DFT results

crystal, symmetry, case, method, relative mass taken up as H2O in the first step [%]
U11C4S4, C2/m, "species: H2O, start: crystal", DFT (r2SCAN), 1.4